First-principles data

The (010) surface of MgCdZn2O4 [Amm2] (3.9 Å film) was studied in r2SCAN, where its surface energy equals 2.8 J/m².

Within PBE, MoB$_{4}$ (110) [Immm] (12.6 Å film) (remark: doubtful: it includes the strain energy of another functional's geometry) is found to have a surface energy of 2.0 J/m².

Within LDA, monoclinic Ga$_{2}$Se$_{3}$ (010) (6.0 Å film) (remark: doubtful: it includes the strain energy of another functional's geometry) is found to have a surface energy of 0.5 J/m².

Within PBEsol, the (001) surface of Au2Ni3Sn2 [C2/m] (15.1 Å film) (remark: doubtful: it includes the strain energy of another functional's geometry) is found to have a surface energy of 1.2 J/m².

Sr$_{2}$N (11-20) [R-3m] (7.6 Å film) was studied in r2SCAN (remark: doubtful: it includes the strain energy of another functional's geometry), where its surface energy equals 0.6 J/m².

Within PBEsol, ordered GaP$_{0.6}$As$_{0.4}$ (11-20) [R3m] (7.8 Å film) is found to have a surface energy of 0.8 J/m².

The (100) surface of collapsed tetragonal CaFe2As2 [I4/mmm] (7.9 Å film) was studied in LDA (remark: doubtful), where its surface energy equals 1.9 J/m².

Within SevenNet-0 (machine-learned potential), SnAuNi$_{2}$ (110) [Fm-3m] (4.4 Å film) is found to have a surface energy of 1.0 J/m².

Within RPBE, rock-salt NiO (001) (8.4 Å film) (remark: not the ground state; doubtful: it includes the strain energy of another functional's geometry) is found to have a surface energy of 0.5 J/m².

BiIn (100) [P4/nmm] (7.3 Å film) was studied in PBEsol, where its surface energy equals 0.5 J/m².

Within SevenNet-l3i5 (machine-learned potential), MnP-type NiSi (001) (14.1 Å film) is found to have a surface energy of 1.7 J/m².

Within PET-OMat-S (machine-learned potential), HfSiC$_{2}$ (11-20) [P6$_{3}$mc] (8.4 Å film) is found to have a surface energy of 1.3 J/m².